Q: What does r2SCAN give for La(SeO4)Cl [C2/m]?
A: The mh* along c is 0.66 m0.

Task: estimate the r2SCAN result for CaCo2Ga2 [P4/nmm].
Answer: ⟨V_Bader⟩(Ca) 13.2 Å³, ⟨V_Bader⟩(Co) 16.8 Å³ and ⟨V_Bader⟩(Ga) 18.0 Å³

Q: What does r2SCAN give for La4AgSiN [Cmcm]?
A: The incompressibility is 63 GPa.

Task: estimate the r2SCAN result for CeNi4Si [Cmmm].
Answer: main component Vzz of the EFG tensor at Si 1.25 ×10²¹ V/m² and EFG asymmetry parameter η at the Si site 0.25

Task: estimate the r2SCAN shifted to the HSE06 gap result for BaAlBO4 [Cm].
Answer: long-wavelength refractive index 1.67, high-frequency dielectric constant ε∞ 2.78, index of refraction at 589 nm 1.68, Δn (long-wavelength limit) 0.018, optical birefringence at 589 nm 0.019 and Abbe no. 65

Q: What does r2SCAN+rVV10 give for Ta3TeI7 [P3m1]?
A: The number of electrons in occupied 5d states per Ta atom is 4.0, the centre of gravity of the occupied Ta 5d states with respect to the top of the valence band is -2.23 eV, the number of electrons in occupied 5s states per Te atom is 1.8, the centre of gravity of the occupied Te 5s states with respect to the top of the valence band is -11.01 eV, the number of electrons in occupied 5p states per Te atom is 4.1 and the centre of gravity of the occupied Te 5p states with respect to the top of the valence band is -2.68 eV.

Task: estimate the r2SCAN+U shifted to the HSE06 gap result for Bi2FeTiO6 [C2/c].
Answer: theoretical absorption threshold measured from the band-gap energy 0.41 eV, direct absorption edge (α = 10 μm⁻¹) 3.71 eV, α_dir(589 nm) 0.030 per μm and maximum theoretical PV efficiency for a 0.5-micrometer-thick absorber (direct absorption only) 11.8 %

Task: estimate the r2SCAN+rVV10 result for ErAgTe2 [P-421m].
Answer: average electron effective mass 0.49 m0

Q: What does r2SCAN give for FrLiF2 [C2/c]?
A: The closest Li–F contact distance is 1.84 Å and the closest Fr–F contact distance is 3.02 Å.

Task: estimate the r2SCAN shifted to the HSE06 gap result for Na4CaU3N8 [R-3m].
Answer: ordinary refractive index at 589 nm 2.93 and refractive index along the c axis at 589 nm 2.30

Task: estimate the r2SCAN result for AgMn(SeO4)2 [C2/m].
Answer: crystallographic density Dx 4.62 g cm⁻³

Q: What does r2SCAN give for Mg2CuZn2 [Pmmn]?
A: The interband contribution to ε2 at 3 eV is 9.6 and the interband contribution to ε2 at 5 eV is 2.5.

Q: What does r2SCAN give for CaY2Cu2AgIn3 [Amm2]?
A: The 450 nm reflectance is 50 %, the 550 nm reflectance is 55 %, the 633 nm reflectance is 56 % and the 650 nm reflectance is 56 %.

Task: estimate the r2SCAN result for ThCoGe [Cmcm].
Answer: atomic volume 19.9 Å3/atom

Q: What does r2SCAN give for Sc2HfZn6 [P6/mmm]?
A: The maximum ρλ over the transport axes is 17.1 ×10⁻¹⁶ Ω m² and the transport spin polarization is -12 %.

Q: What does r2SCAN give for Nb9Mo7 [Pm-3m]?
A: The L* (CIELAB colour) is 80, the CIELAB red-green coordinate a* is 1, the CIELAB b* is -2 and the chroma (C*ab) is 2.

Q: What does r2SCAN give for La2NiRh3 [R-3m]?
A: The interband contribution to ε2 at 0.5 eV is 59, the interband contribution to ε2 at 0.75 eV is 54, the interband contribution to ε2 at 1 eV is 41, the interband contribution to ε2 at 1.25 eV is 42, the interband contribution to ε2 at 1.5 eV is 40 and the interband contribution to ε2 at 2 eV is 23.

Task: estimate the r2SCAN result for Pt2AgIn4 [R-3m].
Answer: volume-normalized absorption cross section of a small nanosphere in water (400–700 nm) 22 μm²/μm³ and volume-normalized absorption cross section of a small nanosphere in water (700–1350 nm) 3.5 μm²/μm³

Q: What does r2SCAN give for Ti3TaRh4 [Pmma]?
A: The mean Bader effective charge QB of Ti is 1.43 e, the mean Bader effective charge QB of Ta is 1.19 e and the mean Bader effective charge QB of Rh is -1.37 e.

Task: estimate the r2SCAN result for RbMo3S3 [P63/m].
Answer: atomic volume 22.6 Å3/atom

Task: estimate the r2SCAN result for Zr5Sb [Cmmm].
Answer: volume-normalized absorption cross section of a small nanosphere in water (400–700 nm) 14 μm²/μm³ and volume-normalized absorption cross section of a small nanosphere in water (700–1350 nm) 5.0 μm²/μm³

Q: What does r2SCAN give for Ba2Sr6IrPt [Fm-3m]?
A: The stiffness coefficient c11 is 46.1 GPa, the stiffness coefficient c12 is 11.2 GPa and the stiffness coefficient c44 is 10.5 GPa.

Q: What does r2SCAN give for Mg2AgAu2 [P4/mbm]?
A: The maximum ρλ over the transport axes is 12.1 ×10⁻¹⁶ Ω m².

Q: What does r2SCAN + spin-orbit coupling give for KLiTlBr3 [P21/m]?
A: The spin-splitting energy ΔE (VB) is 0.00 meV, the spin-splitting coefficient αVB is 0.00 eV Å, the spin splitting ΔCB is 0.00 meV and the linear spin-splitting coefficient of the conduction band is 0.00 eV Å.